Simulation summary

formula  space group  case  functional  E_f [eV]
B2 MnV  -  neutral Mn monovacancy, 32-atom cell, Mn-rich  SevenNet-l3i5 (machine-learned potential)  2.77
AlSc2N3  P-3m1, trigonal  neutral Al monovacancy, 24-atom cell, from the pure elements  PET-OMat-S (machine-learned potential)  7.76